DFT results

HSE06 (relaxed in HSE06) predicts that an O vacancy holding one H in amorphous Ga-Sn oxide (Ga:Sn = 1:1) (6 sampled sites that can trap electrons, Fermi level at the conduction band minimum) (remark: a learned potential made the glass; not checked against measurements) has a share of sites most stable in charge state +1 of 100 %.

HSE06 (relaxed in HSE06) gives an O vacancy holding one H in amorphous In-Ge oxide (In:Ge = 5:1) (12 sampled sites that can trap electrons, Fermi level at the conduction band minimum) (remark: a learned potential made the glass; not checked against measurements) a share of sites most stable in charge state +1 of 100 %.

DFT-r2SCAN predicts that an O vacancy holding one H in amorphous In-Si-Zn oxide (In:Si:Zn = 3:1:2) (12 sampled sites that can trap electrons, Fermi level at the conduction band minimum) (remark: a learned potential made the glass; not checked against measurements) has a share of sites most stable in charge state +1 of 100 %.

DD-PBE0 predicts that an O vacancy holding one H in amorphous In-Sn oxide (In:Sn = 1:1) (5 sampled electron trap sites, E<sub>F</sub> at the CBM) (remark: a learned potential made the glass; not checked against measurements) has a share of sites most stable in charge state +1 of 100 %.